First-principles data

We ran HSE06 hybrid DFT on N_O–Ta_Hf in monoclinic HfO₂ in P2₁/c, #14 (charge +1, spin 1/2, on the O site with 3 Hf at a mean 2.08 Å, about C1 symmetry, nucleus: O with 1 Ta at 2.17 Å and 3 Hf at 2.18 to 2.29 Å, 2.85 Å from the atom with the most spin) (remark: this charge is never the stable one) and found that its a_iso(¹⁷O) is -7.78 MHz, its anisotropic part b of the ¹⁷O hyperfine interaction (A∥ = a_iso + 2b) is -3.71 MHz, its ¹⁷O CQ is -1.70 MHz, its electric field gradient asymmetry parameter is 0.58, its N↑ − N↓ in the atom's Voronoi cell is 0.021 electrons and its s-projected spin magnetization within the atom's PAW sphere is 0.001 electrons.
We ran PBEsol on HSE06 geometries on Te_O in low quartz (SiO₂) (charge +1, spin 1/2, about C1 symmetry, nucleus: O with 2 Si at 1.62 to 1.63 Å, 3.13 Å from the atom with the most spin) and found that its a_iso(¹⁷O) is -3.86 MHz, its anisotropic part b of the ¹⁷O hyperfine interaction (A∥ = a_iso + 2b) is -3.17 MHz, its ¹⁷O CQ is -5.30 MHz and its N↑ − N↓ in the atom's Voronoi cell is 0.025 electrons.
When Ga_Al–Mg_Al in α-Al₂O₃ (charge +2, spin 3/2, about C1 symmetry, nucleus: O with 3 Al at 1.90 to 1.99 Å, 2.69 Å from the atom with the most spin, the higher in isotropic coupling's size of 2 such) is calculated with DD-PBE0 on HSE06 geometries, the a_iso(¹⁷O) is -20.6 MHz, the anisotropic part b of the ¹⁷O hyperfine interaction (A∥ = a_iso + 2b) is -42.3 MHz, the ¹⁷O CQ is -13.4 MHz and the N↑ − N↓ in the atom's Voronoi cell is 0.840 electrons.
We ran HSE06 hybrid DFT on W_Zr in monoclinic ZrO₂ (charge +1, spin 1/2, about C1 symmetry, nucleus: O with 1 W at 2.09 Å and 3 Zr at 2.20 to 2.32 Å, 2.09 Å from the atom with the most spin) and found that its a_iso(¹⁷O) is 0.06 MHz, its anisotropic part b of the ¹⁷O hyperfine interaction (A∥ = a_iso + 2b) is -5.74 MHz, its ¹⁷O CQ is -2.73 MHz, its electric field gradient asymmetry parameter is 0.17, its N↑ − N↓ in the atom's Voronoi cell is 0.041 electrons and its Np↑ − Np↓ in the atom's PAW sphere is 0.014 electrons.
When Ta_Hf–Vac_O in HfZrO₄ in Pc, #7 (polar orthorhombic phase, Hf and Zr in alternate (001) planes, charge -2, spin 1/2, on the O site with 1 Hf and 2 Zr at a mean 2.11 Å, about C1 symmetry, nucleus: O with 2 Zr at 2.03 to 2.16 Å and 1 Hf at 2.09 Å, 3.61 Å from the atom with the most spin) is calculated with PBEsol on HSE06 geometries, the a_iso(¹⁷O) is -6.08 MHz, the anisotropic part b of the ¹⁷O hyperfine interaction (A∥ = a_iso + 2b) is -2.33 MHz and the N↑ − N↓ in the atom's Voronoi cell is 0.027 electrons.
We ran r2SCAN on HSE06 geometries on B_Si–N_O in zircon-type HfSiO₄ (charge -1, spin 1/2, about Cs symmetry, nucleus: O with 1 Si at 1.62 Å and 2 Hf at 2.11 to 2.25 Å, 2.86 Å from the atom with the most spin, mean of 2 alike) (remark: in a test radical the isotropic part was over 25% off the all-electron value) and found that its a_iso(¹⁷O) is -2.56 MHz and its anisotropic part b of the ¹⁷O hyperfine interaction (A∥ = a_iso + 2b) is -1.64 MHz.
We ran r2SCAN on HSE06 geometries on As_Ga in β-Ga₂O₃ (charge +1, spin 1/2, on the Ga site with 4 O at a mean 1.84 Å, about Cs symmetry, nucleus: O with 1 As at 1.92 Å and 3 Ga at 2.04 to 2.08 Å, 1.92 Å from the atom with the most spin) (remark: this charge is never the stable one; in a test radical the isotropic part was over 25% off the all-electron value) and found that its a_iso(¹⁷O) is -177 MHz and its anisotropic part b of the ¹⁷O hyperfine interaction (A∥ = a_iso + 2b) is -39.4 MHz.
When Tc on Zn's site in wurtzite ZnO in P63mc (charge +2, spin 1/2, about Cs symmetry, nucleus: O with 1 Tc at 1.90 Å and 3 Zn at 2.05 to 2.10 Å, 1.9 Å from the atom with the most spin, mean of 2 alike) is calculated with HSE06 hybrid DFT (remark: the ground state is unsure), the a_iso(¹⁷O) is 0.63 MHz, the anisotropic part b of the ¹⁷O hyperfine interaction (A∥ = a_iso + 2b) is -4.38 MHz, the ¹⁷O CQ is 4.30 MHz, the electric field gradient asymmetry parameter is 0.42 and the N↑ − N↓ in the atom's Voronoi cell is 0.012 electrons.
When Na_Mg–Ti_Mg in rock-salt MgO (charge -1, spin 1, about C2v symmetry, nucleus: O with 5 Mg at 2.07 to 2.13 Å and 1 Ti at 2.17 Å, 2.17 Å from the atom with the most spin, mean of 2 alike) is calculated with PBEsol on HSE06 geometries, the a_iso(¹⁷O) is 1.23 MHz, the anisotropic part b of the ¹⁷O hyperfine interaction (A∥ = a_iso + 2b) is -1.92 MHz and the N↑ − N↓ in the atom's Voronoi cell is 0.034 electrons.
We ran r2SCAN on HSE06 geometries on Si_Y–Vac_O in cubic Y₂O₃ in Ia-3, #206 (charge 0, spin 1/2, on the Y site with 6 O at a mean 2.28 Å, about C1 symmetry, nucleus: O with 1 Si at 1.68 Å and 3 Y at 2.41 to 2.48 Å, 1.68 Å from the atom with the most spin) (remark: this charge is never the stable one; in a test radical the isotropic part was over 25% off the all-electron value) and found that its a_iso(¹⁷O) is -11.1 MHz and its anisotropic part b of the ¹⁷O hyperfine interaction (A∥ = a_iso + 2b) is -7.36 MHz.
We ran HSE06 hybrid DFT on Al on In's site next to N on O's site in bixbyite In2O3 in Ia-3 (charge +2, spin 1/2, on the In site with 6 O at a mean 2.19 Å, about C1 symmetry, nucleus: O with 1 Al at 1.96 Å and 3 In at 2.17 to 2.22 Å, 2.82 Å from the atom with the most spin) and found that its a_iso(¹⁷O) is -9.58 MHz, its anisotropic part b of the ¹⁷O hyperfine interaction (A∥ = a_iso + 2b) is -3.70 MHz, its ¹⁷O CQ is -1.27 MHz, its electric field gradient asymmetry parameter is 0.88, its N↑ − N↓ in the atom's Voronoi cell is 0.021 electrons and its s-projected spin magnetization within the atom's PAW sphere is 0.001 electrons.
We ran HSE06 hybrid DFT on Os_Ti in rutile (TiO₂) (charge +2, spin 1, about C2h symmetry, nucleus: O with 1 Os at 1.90 Å and 2 Ti at 2.07 Å, 1.9 Å from the atom with the most spin, mean of 2 alike) and found that its a_iso(¹⁷O) is -0.75 MHz, its anisotropic part b of the ¹⁷O hyperfine interaction (A∥ = a_iso + 2b) is -5.94 MHz, its ¹⁷O CQ is -3.41 MHz, its electric field gradient asymmetry parameter is 0.51, its N↑ − N↓ in the atom's Voronoi cell is 0.062 electrons and its Np↑ − Np↓ in the atom's PAW sphere is 0.037 electrons.
We ran DD-PBE0 on HSE06 geometries on Si_Ge–Vac_Ge in tetragonal GeO₂ (charge -2, spin 1, about C1 symmetry, nucleus: O with 3 Ge at 1.86 to 1.93 Å, 2.56 Å from the atom with the most spin) and found that its a_iso(¹⁷O) is -2.56 MHz, its anisotropic part b of the ¹⁷O hyperfine interaction (A∥ = a_iso + 2b) is -2.20 MHz, its ¹⁷O CQ is 7.59 MHz and its N↑ − N↓ in the atom's Voronoi cell is 0.022 electrons.